DFT results

1. C8H2Cl4O4 in C2/m: G0W0+BSE (remark: doubtful: the result may have an error that comes from the set-up or the analysis) energy of the lowest bright exciton 4.806 eV
2. C7H5P in Pc, [010] axis strained uniaxially by +1%: HSE06+BSE energy of the lowest bright exciton 2.817 eV
3. xenon in Fm-3m: HSE06+BSE energy of the lowest bright exciton 5.812 eV, refractive index at 589 nm with excitons 1.603; vs experiment: Xe (solid, Fm-3m): refractive index = 1.49 (at 488 nm, 60 K)
4. hafnon (hafnium orthosilicate), (001) biaxial strain, ε = +1%: HSE06+BSE energy of the lowest bright exciton 6.470 eV, refractive index at 589 nm with excitons 2.017
5. C1 F2 O1 S1 in P2_1/c: HSE06+BSE (remark: doubtful: the result may have an error that comes from the set-up or the analysis) energy of the lowest bright exciton 3.936 eV
6. tellurium dioxide in C2/c, +4.5% [100]/[010] shear strain: HSE06+BSE energy of the lowest bright exciton 4.157 eV, refractive index at 589 nm with excitons 2.236; vs experiment: unstrained TeO2 (P41212): refractive index = 2.27 (at 633 nm)
7. yttrium scandate in Pnma, [001] axis strained uniaxially by -3%: G0W0+BSE (remark: doubtful: the step to a band edge, which was taken from another method's bands, may not hold here) energy of the lowest bright exciton 6.271 eV, onset of strong absorption (10 per μm) 6.111 eV
8. N1 O1 Sb1 in I2_12_12_1, [001] axis strained uniaxially by -4.5%: HSE06+BSE energy of the lowest bright exciton 2.322 eV
9. cesium monouranate in I4/mmm, (001) biaxial strain, ε = +2.25%: HSE06+BSE (remark: doubtful: the k-points may have missed a band edge, or a crossing of bands) energy of the lowest bright exciton 3.109 eV
10. gamma-lead tetragermanate, [100] axis strained uniaxially by +3.6%: G0W0+BSE (remark: doubtful: the k-points may have missed a band edge, or a crossing of bands) energy of the lowest bright exciton 4.724 eV, refractive index at 589 nm with excitons 2.038; vs experiment: unstrained PbGe4O9 (otjisumeite): refractive index = 1.943 (single crystal, at 589 nm, greatest principal value)